DFT results

DFT (r2SCAN) run on HfTiC2 in R-3m finished: bulk modulus (K) = 250 GPa, elastic shear modulus = 189 GPa, elastic modulus = 452 GPa
DFT (r2SCAN) run on KCuZrTe3 in Cmcm, no. 63 finished: magnetic moment = 0.00 μB per atom
DFT (r2SCAN) run on GeSiO4 in Cmcm finished: magnetic moment = 0.00 μB per atom
HSE06+D3 run on Zn2SeBr2 in P-4m2, no. 115 finished: V/N = 25.8 Å³/atom
DFT (r2SCAN) run on TcRh5 in P-6m2, no. 187 finished: V/N = 13.8 Å³/atom
DFT (r2SCAN) run on La2MgZrO6 in P21/c finished: V/N = 13.3 Å³/atom
DFT (r2SCAN) run on 2H-barium nickelate finished: electronic part of the relative permittivity (εel) = 5.56, frequency of the lowest-lying optic mode at the zone centre = 32 cm-1, frequency of the highest optical mode at the Γ point (LO–TO splitting included) = 660 cm-1
r2SCAN+rVV10, averaged at 300 K run on AgGaTeSe in Pna2_1, no. 33 finished: average effective mass of holes = 0.46 mₑ
DFT (PBEsol) run on ErSc3O6 in Ibca, no. 73 finished: calculated density = 5.37 g/cc
DFT (r2SCAN) run on ScRhH4 in P4/mmm finished: magnetic moment = 0.00 μB per atom
r2SCAN+rVV10 run on Li3AgS2 in Ibam, no. 72 finished: V/N = 17.0 Å³/atom
DFT (PBEsol) run on Hf2BN in R-3m finished: room-temperature resistivity = 19.9 μΩ cm
r2SCAN+rVV10 run on ZrCl4 (zirconium(IV) chloride) in I4/mmm, no. 139 finished: E_f = -2.03 eV per atom; vs measured: ZrCl4 (monoclinic, P2/c): formation enthalpy = -979.8 kJ/mol (298 K)
DFT (r2SCAN) run on ScB2 (scandium diboride) in I4_1/amd, no. 141 finished: magnetic moment = 0.00 μB per atom
DD-r2SCANH with spin-orbit coupling run on CsGeICl2 in Cm, no. 8 finished: Eg^dir − Eg (DD-r2SCANH) = 0.00 eV
r2SCAN+rVV10 run on K6PdTe2 in Immm, no. 71 finished: static dielectric constant = 6.5
DFT (r2SCAN) run on Be4Al3B4 in I4/mmm, no. 139 finished: E_f = 0.01 eV per atom
strained cells' stresses (r2SCAN) run on Cs2Ni3S4 in Fmmm, no. 69, temperature: 600, bands: hse06, carriers: electrons, doping: 21 finished: longitudinal modulus M passed to AMSET = 37 GPa
r2SCAN+rVV10 run on Na2BaMgP in P4/nmm finished: V/N = 32.6 Å³/atom
DFT (r2SCAN) run on Be3Al3C3N in R3m, no. 160 finished: calculated density = 2.86 g/cc, energy relative to competing phases = 61 meV/atom, cohesive energy Ec = 5.45 eV per atom
hybrid DFT (HSE06) run on CsLiSO3·2H2O in Cm, no. 8 finished: theoretical Eg = 5.90 eV
DFT (r2SCAN) run on PaRhPb in F-43m, no. 216 finished: E_f = -0.54 eV per atom
r2SCAN+rVV10 run on NbO2(ClO2) in Cc, no. 9 (remark: without LO-TO splitting) finished: ω_max(Γ) = 928 cm-1
DFT (r2SCAN) run on ZrBrCl4 in C2 finished: energy separation between the highest and second-highest valence bands at the VBM k-point = 0.17 eV, minimum energy separation to the next conduction band for states near the CBM = 1.03 eV, minimum VB1–VB2 splitting over states near the VBM = 0.04 eV, r2SCAN limited electron DOS effective mass = 2.41 mₑ